DFT results

According to DFT-r2SCAN, LaSrON [Pmma] (temperature: 300 K) has a cubic-to-harmonic force ratio in percent at classical thermal displacements of 16, a Γ_4ph as a percentage of Γ_total for heat-carrying phonons of 7 and a Wigner coherence term as a percentage of total κL of 2. At the DFT-r2SCAN level, GeO2 [Ama2] shows a mean on-site interatomic force constant (IFC) for Ge of 613 N/m and a mean on-site interatomic force constant (IFC) for O of 315 N/m. According to DFT-r2SCAN, Nb3O7F [Cm] has a main Raman peak position of 668 cm⁻¹, a percent area of the most intense Raman band of 32, a Raman scattering efficiency of the most intense mode of 1600 ×10⁻⁹ per cm per sr, a differential Raman cross section per unit volume summed over all lines of 5000 ×10⁻⁹ per cm per sr and a Tr(ε∞)/3 of 5.02. According to HSE06 + spin-orbit coupling, electrons in Ba3(BO3)2 [R-3c] has a peak τ-scaled power factor σS²/τ at 300 K of 16 ×10¹⁰ W/(m K² s), a peak τ-scaled power factor σS²/τ at 600 K of 34 ×10¹⁰ W/(m K² s) and a peak τ-scaled power factor σS²/τ at 900 K of 46 ×10¹⁰ W/(m K² s). According to r2SCAN+rVV10, SnGeS2 [Pmc2_1] (temperature: 600 K) has a phonon frequency below which 50% of the heat is carried of 47 cm⁻¹ and a phonon frequency below which 90% of the heat is carried of 120 cm⁻¹. At the DFT-r2SCAN level, Ca2MgSi2O7 [P-421m] (remark: signs depend on the cell's orientation) shows a piezoelectric stress constant (e14) of 0.15 C/m² and a piezoelectric stress constant (e36) of -0.18 C/m². According to DFT-r2SCAN, BaTiTeO6 [P312] (at 300 K) has a median mean free path Λ of thermal energy carriers of 24 nm, a median phonon group velocity (heat-carrying modes) of 2.8 km/s and a median lifetime of heat-carrying phonons of 9.7 ps. According to DFT-r2SCAN, Ga2Ca5N4 [Cmce] (temperature: 300 K) (remark: metallic, and in good metals electrons carry most of the heat; the lattice part leaves out scattering by electrons, so may be too high) has an a-axis lattice thermal conductivity of a single 100 nm grain of 3.3 W/mK, an intragranular κ_lat along the b axis (grain size 100 nm) of 3.4 W/mK and a single-grain lattice thermal conductivity κl (c axis, 100 nm grain) of 2.7 W/mK. At the DFT-r2SCAN level, Zn2TeO5 [C2/c] shows a main Raman peak position of 728 cm⁻¹, a percent area of the most intense Raman band of 63, a Raman scattering efficiency of the most intense mode of 820 ×10⁻⁹ per cm per sr, a differential Raman cross section per unit volume summed over all lines of 1300 ×10⁻⁹ per cm per sr and a Tr(ε∞)/3 of 4.16. At the DFT-r2SCAN level, Sr5O13P3 [P6_3/m] shows a r.m.s. amplitude of thermal vibration of Sr along the c-axis at T = 298 K of 0.081 Å, an rms displacement of Sr perpendicular to c at 298 K of 0.094 Å, a r.m.s. amplitude of thermal vibration of P along the c-axis at T = 298 K of 0.072 Å, an rms displacement of P perpendicular to c at 298 K of 0.075 Å, a r.m.s. amplitude of thermal vibration of O along the c-axis at T = 298 K of 0.127 Å and an rms displacement of O perpendicular to c at 298 K of 0.112 Å. According to DFT-r2SCAN, caesium nitrate-II has a 1D u_rms(Cs) at 0 K of 0.050 Å, a 1D u_rms(N) at 0 K of 0.063 Å and a 1D u_rms(O) at 0 K of 0.085 Å. At the DFT-r2SCAN level, the Mo 3d core level of Mo3Te4 [R-3] (reference: molybdenum, in space group 229) shows a core-electron binding energy (CEBE) measured from the Fermi level of 227.22 eV, a chemical shift of the core level of -0.68 eV, an initial-state component of the XPS chemical shift of -0.59 eV and a screening contribution to the core-level shift of -0.10 eV.